compound	space group	functional	remark	result
ScSeI	No. 129	r2SCAN+rVV10	-	magnetic moment 0.00 Bohr magnetons per atom
K2MnO3	No. 63	r2SCAN+U	-	maximum atomic magnetic moment μ_max 2.40 Bohr magnetons; net magnetization 0.00 T; ferromagnetic stabilization energy relative to the lowest competing magnetic order -11 meV per magnetic atom
Ca2Al2SiO7	No. 4	DFT (r2SCAN)	-	calculated smallest valence-to-conduction band separation at the same k-point 5.46 eV
MoCoB	No. 62	DFT-PBE	-	calculated energy band gap 0.00 eV
IrTeBr	No. 164	r2SCAN+D4	-	calculated energy band gap 1.13 eV
double perovskite Ca2MnReO6	-	r2SCAN+U	the magnetic order is undecided	magnetic moment 0.40 Bohr magnetons per atom
Sc2TiO5	No. 9	r2SCAN+rVV10	-	magnetic moment 0.00 Bohr magnetons per atom
ThPd2Al3	No. 191	DFT (r2SCAN)	-	volume per atom 18.1 Å^3/atom